Computed values

At the LDA level, monoclinic Hf₄Ga₂S (C2/m, No. 12) shows a near-Fermi-level density of states (DOS, window half-width ≈ 0.2 eV) of 0.623 states/eV per atom.

According to MACE-MPA-0 (machine-learned potential), trigonal CuAgNiSn₂ (P3m1, No. 156) has a c44 of 27.72 GPa, a VRH Poisson's ratio of 0.373, a polycrystalline longitudinal sound velocity of 3.638 km/s, a vt (polycrystal) of 1.635 km/s and a Debye temperature ΘD from the average sound velocity of 208.9 K.

At the r2SCAN+rVV10 level, Pt2Ga5 (R-3m) shows a near-Fermi-level density of states (DOS, window half-width ≈ 0.2 eV) of 0.308 states/eV per atom.

According to PET-MAD-S 1.6 (machine-learned potential), rhombohedral In₄Ga₂AlP₇ (R3m, No. 160) (remark: without LO-TO splitting) has a top zone-centre optical mode of 443 cm-1.

At the PBEsol level, ScB6As7 (R3) shows a static dielectric constant ε0 of 14.0.

According to optB88-vdW, monoclinic W₂MoS₄Te₂ (Cm, No. 8) has an electron effective mass of 0.69 m_0.

According to WC, trigonal Mo₃Co₄Sn₂ (P3̄m1, No. 164) has a computed bandgap of 0.00 eV.

According to LDA, PbSn2Mg2Te5 (I4mm) has a volume per atom of 29.4 Å³/atom.

At the r2SCAN level, Cu2GeS3 (Imm2) (+0.5% biaxial strain in the (001) plane) shows a maximum distance from Cu to its first-shell neighbors of 2.308 Å.

According to MN15-L, cubic RbMnC₃N₃ (Fm3̄m, No. 225) has a magnetization M of 0.12 μB per atom.

At the WC level, trigonal NiCu (P3m1, No. 156) (at 2 GPa) shows a magnetization M of 0.20 μB per atom.

According to r2SCAN+rVV10, orthorhombic ZrTaMo₂S₈ (Pmm2, No. 25) (+2% biaxial strain in the (010) plane) has a maximum distance from Zr to its first-shell neighbors of 2.612 Å and a strain along the (010) plane normal of -0.849 %.

At the r2SCAN level, Co3NiAl2 (Cm) (+0.8% biaxial strain in the (100) plane) shows a magnetization M of 0.83 μB per atom.

According to r2SCAN, Yb2PdPtSb2 (P-4m2) has a c44 of 35.61 GPa, a VRH Poisson's ratio of 0.317, a polycrystalline longitudinal sound velocity of 3.638 km/s, a vt (polycrystal) of 1.885 km/s and a Debye temperature ΘD from the average sound velocity of 218.8 K.

According to PBEsol, Sc2MnPt9 (I4/mmm) (I4/mmm order with 67% unlike pairs) (remark: not the ground state) has a configurational energy (P4/mmm ordering taken as zero) of 12.04 meV per atom, a VRH Poisson's ratio of 0.309, a polycrystalline longitudinal sound velocity of 4.597 km/s, a vt (polycrystal) of 2.416 km/s and a Debye temperature ΘD from the average sound velocity of 325.0 K.

According to r2SCAN, tetragonal Ru₂Ir₉Co (P4/mmm, No. 123) (-0.5% biaxial strain in the (100) plane) has a near-Fermi-level density of states (DOS, window half-width ≈ 0.4 eV) of 0.892 states/eV per atom and a spin polarisation near the Fermi level of -2.32 %.

According to LDA, orthorhombic Rh₂Al₃In₃ (Pmc2₁, No. 26) has a near-Fermi-level density of states (DOS, window half-width ≈ 0.4 eV) of 0.365 states/eV per atom.

At the r2SCAN+rVV10+SOC level, triclinic C₂H₁₈HgN₂O₁₂S₂ (P1̄, No. 2) (at 1 GPa) (remark: doubtful) shows a hole effective mass (harmonic mean over directions) of 4.181 m_0.

According to HSE06+D3(BJ), trigonal ZrPt₄S₄Se₆ (P3m1, No. 156) (remark: doubtful: the gap is so narrow that the bands may be crossed or inverted) has a computed bandgap of 0.09 eV.

According to PBEsol, a sheet of As₅P (remark: doubtful) has an ionization potential of 4.05 eV.

At the WC level, hexagonal SrMn₂Al₉ (P6/mmm, No. 191) shows a magnetization M of 0.23 μB per atom.

According to PBEsol, orthorhombic Fe₃Al₂ (Fdd2, No. 43) (-2.4% biaxial strain in the (010) plane) has an a-axis lattice constant of 8.351 Å, a b-axis lattice constant of 12.47 Å, a lattice constant c of 4.494 Å, a density of 6.287 g/cc, a ⟨dNN⟩ of 2.425 Å and a minimum first-shell coordination distance d_min of Al of 2.431 Å.

According to r2SCAN, MgPb2Sn2Se5 (R3m) (on the lattice of MgPb2Sn2S5) has a near-Fermi-level density of states (DOS, window half-width ≈ 0.2 eV) of 0.032 states/eV per atom.

According to GW (G0W0@HSE06), orthorhombic AsNS₂Cl₆ (Immm, No. 71) (on the lattice of SbNS2Cl6) has a computed minimum direct band gap of 4.139 eV.